Compound; Symmetry; Method; Elastic constant C44 [GPa]; Poisson's ratio (Hill average); Longitudinal speed of sound in a polycrystal [km/s]; Transverse speed of sound in a polycrystal [km/s]; Elastic Debye temperature [K]
Ga2Cu2SrBa; P-3m1; MACE-MPA-0 (machine-learned potential); 21.31; 0.316; 3.327; 1.726; 193.7